Simulation summary

Formula, System, Method, Remark, "Hf 4f7/2 binding energy (referenced to the vacuum level of the adsorbate-free surface, calibrated to one measured line) [eV]"
bare monoclinic HfO2(-111), "surface Hf atom (bonded to 6 O, and to N of the adsorbate; 0.9 Å below the adsorbate-free surface's top heavy atom; one of 3 alike) beside the adsorbed product of the step Zr(NMe2)4 → Zr(NMe2)3* + NMe2*, coverage 0.76 per nm²", HSE06 ΔSCF on r2SCAN+rVV10 geometries, "its lab check passed, but had no case like this; its calibration, in a metal, may not carry over; the product may have lower forms; less sure for a transition metal in a compound", 21.52